Ga replacing C in β-SiC (net charge: +2, unpaired electrons: 3, free-carrier scattering omitted) was studied in r2SCAN + T-matrix and Boltzmann transport (remark: this method missed its lab check on dopants that give free carriers; the defect's scattering is probably a little low; leaves out scattering by the defect's spin or reorientation; may not be converged in the phonon mesh), where its lattice thermal conductivity at 300 K (1e17 defects/cm³) equals 501 W/(m K), its lattice thermal conductivity at 300 K (1e18 defects/cm³) equals 476 W/(m K), its lattice thermal conductivity at 300 K (1e19 defects/cm³) equals 384 W/(m K) and its lattice thermal conductivity at 300 K (1e20 defects/cm³) equals 209 W/(m K).
P replacing N in wurtzite AlN (No. 186) (uncharged defects at 1E20/cm3, mean over crystal directions) was studied in PBEsol (partly with r2SCAN force constants) + T-matrix and Boltzmann transport (remark: the same calculation in r2SCAN missed its lab check), where its lattice thermal conductivity at 300 K (free paths limited by boundaries to 20 nm) equals 28.2 W/(m K), its lattice thermal conductivity at 300 K (free paths limited by boundaries to 100 nm) equals 59.1 W/(m K) and its lattice thermal conductivity at 300 K (free paths limited by boundaries to 1000 nm) equals 103 W/(m K).
Substitutional H in diamond (C) (defect charge +1, H in a relaxed off-site position, scattering by free carriers excluded) was studied in HSE06 (partly with r2SCAN force constants) + T-matrix and Boltzmann transport (remark: the same calculation in r2SCAN missed its lab check on dopants that give free carriers; from a small supercell, whose images affect the defect strongly), where its lattice thermal conductivity at 300 K (1e17 defects/cm³) equals 2600 W/(m K), its lattice thermal conductivity at 300 K (1e18 defects/cm³) equals 2460 W/(m K), its lattice thermal conductivity at 300 K (1e19 defects/cm³) equals 1740 W/(m K), its lattice thermal conductivity at 300 K (1e20 defects/cm³) equals 732 W/(m K) and its lattice thermal conductivity at 300 K (1e21 defects/cm³) equals 260 W/(m K).
Substitutional Zr in diamond-cubic Ge (No. 227) (charge state 0, optimized geometry with off-center Zr) was studied in PBEsol (partly with r2SCAN force constants) + T-matrix and Boltzmann transport (remark: the same calculation in r2SCAN missed its lab check; from a small supercell, whose images affect the defect strongly; the host's gap nearly or wholly closes in this functional), where its lattice thermal conductivity at 300 K (1e17 defects/cm³) equals 49.8 W/(m K), its lattice thermal conductivity at 300 K (1e18 defects/cm³) equals 48.8 W/(m K), its lattice thermal conductivity at 300 K (1e19 defects/cm³) equals 42.1 W/(m K), its lattice thermal conductivity at 300 K (1e20 defects/cm³) equals 24.5 W/(m K) and its lattice thermal conductivity at 300 K (1e21 defects/cm³) equals 8.98 W/(m K).